Simulation summary

Ag₃Cu₃P₂S₈ (P1, triclinic) / r²SCAN / bulk modulus 71 GPa
KNa₂Bi intermetallic (Fm3̄m, cubic) / HSE / theoretical band gap 0.54 eV
rhodium germanide (RhGe₄) (P3₁21, trigonal) / r²SCAN / unscreened plasma energy of free electrons 2.30 eV / least unscreened plasma energy over polarisations 1.90 eV / lowest plasmon 18.06 eV / sunlight absorbed by an opaque piece 41 % / daylight through a 10 nm film 11 % / width of hyperbolic range 0.00 eV
Tl₂ThBr₄Cl₂ (C2/m, monoclinic) / r2SCAN+rVV10 / energy above hull 43 meV/atom / cohesive energy 3.84 eV/atom / density 5.68 g/cm³ / formation energy with spin-orbit coupling -1.622 eV/atom
Cu₇Al₃ intermetallic (C2/m, monoclinic) / r²SCAN / volume 12.2 Å³ per atom
Sr₂Pt₄AgSn₃ intermetallic (P4̄m2, tetragonal) / r²SCAN / field gradient Vzz (Sr) 1.43 ×10²¹ V/m² / field gradient's asymmetry (Sr) 0.56 / quadrupole coupling size (Sr) 10.6 MHz / highest NQR line (Sr) 1.71 MHz / field gradient Vzz (Ag) 2.91 ×10²¹ V/m² / field gradient's asymmetry (Ag) 0.00
sodium lead hafnium oxide (Na₂PbHf₃O₈) (R3m, rhombohedral) / r²SCAN / electron mass (in the ab plane) 1.9 m_e / electron mass (along c) 1.7 m_e
manganese titanium sulfide (Mn₂TiS₄) (Cm, monoclinic) / r²SCAN / elastic constant (C46) 0.6 GPa